Computed values

At the r2SCAN level, Cr3Te2S2 (C2/m) shows an electrons per atom (filled shells, S 3p) of 4.7 and a band centre from the Fermi level (filled shells, S 3p) of -4.18 eV.
According to r2SCAN, KNaCuF6 (P312) has an electrons per atom (filled shells, K 3p) of 6.0, a band centre from the valence band top (filled shells, K 3p) of -9.69 eV, an electrons per atom (filled shells, Cu 3d) of 8.5, a band centre from the valence band top (filled shells, Cu 3d) of -4.29 eV, an electrons per atom (filled shells, F 2p) of 5.6 and a band centre from the valence band top (filled shells, F 2p) of -1.98 eV.
At the r2SCAN+rVV10 level, BiF4 (I4/mmm) shows an electrons per atom (filled shells, Bi 6s) of 1.5, a band centre from the valence band top (filled shells, Bi 6s) of -8.14 eV, an electrons per atom (filled shells, Bi 6p) of 0.9, a band centre from the valence band top (filled shells, Bi 6p) of -4.47 eV, an electrons per atom (filled shells, F 2p) of 5.5 and a band centre from the valence band top (filled shells, F 2p) of -2.66 eV.
At the r2SCAN+rVV10 level, KAsP2S6 (P21) shows an electrons per atom (filled shells, S 3p) of 4.5 and a band centre from the valence band top (filled shells, S 3p) of -2.15 eV.
According to r2SCAN, double perovskite Ba2YReO6 has an electrons per atom (filled shells, Ba 5p) of 5.9, a band centre from the Fermi level (filled shells, Ba 5p) of -13.20 eV, an electrons per atom (filled shells, Y 4d) of 1.3, a band centre from the Fermi level (filled shells, Y 4d) of -4.79 eV, an electrons per atom (filled shells, Re 5d) of 4.3 and a band centre from the Fermi level (filled shells, Re 5d) of -5.01 eV.
According to r2SCAN+rVV10, Rb2SrMgI6 (R-3) has an electrons per atom (filled shells, Rb 4p) of 6.0, a band centre from the valence band top (filled shells, Rb 4p) of -9.83 eV, an electrons per atom (filled shells, I 5p) of 5.7 and a band centre from the valence band top (filled shells, I 5p) of -1.05 eV.
At the r2SCAN level, Ag2ZnAl2 (C2/c) shows an electrons per atom (filled shells, Ag 4d) of 9.8, a band centre from the Fermi level (filled shells, Ag 4d) of -5.91 eV, an electrons per atom (filled shells, Zn 3d) of 10, a band centre from the Fermi level (filled shells, Zn 3d) of -8.12 eV, an electrons per atom (filled shells, Al 3p) of 2.7 and a band centre from the Fermi level (filled shells, Al 3p) of -4.16 eV.
At the r2SCAN+rVV10 level, LaAg3Cl6 (R-3) shows an electrons per atom (filled shells, Ag 4d) of 9.9, a band centre from the valence band top (filled shells, Ag 4d) of -1.55 eV, an electrons per atom (filled shells, La 5d) of 1.6, an electrons per atom (filled shells, La 4f) of 0.2, a band centre from the valence band top (filled shells, La 4f) of -1.79 eV and an electrons per atom (filled shells, Cl 3p) of 5.5.
According to r2SCAN, La3NiPt2ZnSn2 (Amm2) has an electrons per atom (filled shells, Sn 5p) of 2.9 and a band centre from the Fermi level (filled shells, Sn 5p) of -2.67 eV.
At the r2SCAN level, Sc2ZrCo4Ge4 (Immm) shows an electrons per atom (filled shells, Sc 3d) of 2.0, a band centre from the Fermi level (filled shells, Sc 3d) of -2.18 eV, an electrons per atom (filled shells, Zr 4d) of 3.1, a band centre from the Fermi level (filled shells, Zr 4d) of -2.37 eV, an electrons per atom (filled shells, Co 3d) of 7.9 and a band centre from the Fermi level (filled shells, Co 3d) of -2.16 eV.
At the r2SCAN+rVV10 level, CsRbSiSe2S (C2/m) shows an electrons per atom (filled shells, Cs 5p) of 6.0, a band centre from the valence band top (filled shells, Cs 5p) of -7.74 eV, an electrons per atom (filled shells, Rb 4p) of 6.0, a band centre from the valence band top (filled shells, Rb 4p) of -10.29 eV, an electrons per atom (filled shells, Si 3p) of 2.2 and an electrons per atom (filled shells, Se 4p) of 4.9.
At the r2SCAN level, InCm2SbO7 (Imma) shows an electrons per atom (filled shells, O 2p) of 4.9 and a band centre from the valence band top (filled shells, O 2p) of -3.09 eV.